Calculated properties

a (1 1 0)-oriented TaReS2Te2 surface [#44] (film thickness 10.2 Å) was studied in GGA-PBEsol, where its surface energy per unit area equals 0.59 J m⁻².
a (0 0 1)-oriented WMo2Si6 surface [#21] (film thickness 19.7 Å) was studied in PET-OMAD-S (machine-learned potential), where its surface energy per unit area equals 1.82 J m⁻².
The (11-20) surface of copper indium sulfide (CuInS2) [#194] (film thickness 5.9 Å) was studied in GGA-PBE, where its surface energy per unit area equals 0.30 J m⁻².
Within MACE-MPA-0 (machine-learned potential), a (0 1 0)-oriented titanium dioxide-II surface [#60] (film thickness 8.4 Å) is found to have a surface energy per unit area of 0.74 J m⁻². Experimentally, TiO2 (rutile, P42/mnm) has a mean surface energy of 2.2 J/m² (surface enthalpy).
Within GGA-PBE, the (11-20) surface of CdZnNF [P3m1] (5.1 Å film) (remark: doubtful: it includes the strain energy of another functional's geometry) is found to have a surface energy per unit area of 0.60 J m⁻².
Within revPBE, a (1 0 0)-oriented marcasite-type ruthenium diantimonide surface (film thickness 15.0 Å) (remark: doubtful: it includes the strain energy of another functional's geometry) is found to have a surface energy per unit area of 1.48 J m⁻².
a (11-20)-oriented Zr2CN surface [#166] (film thickness 8.2 Å) was studied in r²SCAN (remark: doubtful: it includes the strain energy of another functional's geometry), where its surface energy per unit area equals 3.16 J m⁻².
The (100) surface of CdHg4S5 [Imm2] (8.3 Å film) was studied in PET-OMat-S (machine-learned potential), where its surface energy per unit area equals 0.19 J m⁻².
a (10-10)-oriented L11 PtCu surface [#166] (film thickness 6.3 Å) was studied in MEAM (force field), where its surface energy per unit area equals 1.71 J m⁻².
a (11-20)-oriented Al2CS surface [#160] (film thickness 10.4 Å) was studied in PET-OMAD-S+D3(BJ) (machine-learned potential), where its surface energy per unit area equals 1.57 J m⁻².
a (0 0 1)-oriented MnP-type nickel monosilicide surface [#62] (film thickness 8.3 Å) was studied in PET-OMat-S (machine-learned potential), where its surface energy per unit area equals 1.80 J m⁻².
Within GGA-PBEsol, a (0 0 1)-oriented C54 titanium disilicide surface [#70] (film thickness 6.4 Å) is found to have a surface energy per unit area of 2.15 J m⁻².
a (0 0 1)-oriented Zr2N surface [#136] (film thickness 8.2 Å) was studied in GGA-PBEsol, where its surface energy per unit area equals 2.47 J m⁻².
Within PBE+D4, the (1 1 0) surface of strontium hydride (SrH2) [#225] (film thickness 10.4 Å) is found to have a surface energy per unit area of 0.63 J m⁻².
a (1 0 0)-oriented SrScSi4 surface [#119] (film thickness 4.2 Å) was studied in r²SCAN, where its surface energy per unit area equals 0.78 J m⁻².
Within GGA-PBE, a (1 1 0)-oriented zinc-blende ZnSe surface (film thickness 10.0 Å) is found to have a surface energy per unit area of 0.40 J m⁻². As measured, the (110) surface of ZnSe (F-43m) has a surface energy of 0.6 J/m² ((110) face, fracture energy, fracture experiments).
Within PET-OMat-S (machine-learned potential), the (100) surface of CaFeCoP2 [I-4m2] (7.6 Å film) is found to have a surface energy per unit area of 1.39 J m⁻².
Within r²SCAN, the (001) surface of MnP-type PdGe [Pnma] (9.3 Å film) (remark: doubtful: it includes the strain energy of another functional's geometry) is found to have a surface energy per unit area of 1.32 J m⁻².
Within SevenNet-0 (machine-learned potential), the (10-11) surface of rhombohedral Bi [R-3m] (7.4 Å film) is found to have a surface energy per unit area of 0.17 J m⁻². Experiment gives Bi (phase not stated) a mean surface energy of 0.501 J/m² (509 to 518 K).
a (0 1 0)-oriented ordered Sn0.5Ge0.5O2 surface [#65] (film thickness 13.3 Å) was studied in PET-OMat-S+D3(BJ) (machine-learned potential), where its surface energy per unit area equals 1.28 J m⁻².
Within GGA-PBE, a (0 1 0)-oriented Ir3Pt surface [#59] (film thickness 3.8 Å) (remark: doubtful: it includes the strain energy of another functional's geometry) is found to have a surface energy per unit area of 2.62 J m⁻².
Within PET-MAD-S 1.6 (machine-learned potential), the (10-11) surface of GST124 (GeSb2Te4) [#166] (film thickness 11.0 Å) is found to have a surface energy per unit area of 0.22 J m⁻².
a (11-20)-oriented AuYS2 surface [#156] (film thickness 11.0 Å) was studied in GGA-PBE (remark: doubtful: the cells may differ in a second way, such as a distortion that only some of them made, so their differences needn't come from the stated change), where its surface energy per unit area equals 0.15 J m⁻².
Within SevenNet-l3i5 (machine-learned potential), a (11-20)-oriented GeSiCSn surface [#160] (film thickness 7.5 Å) is found to have a surface energy per unit area of 0.90 J m⁻².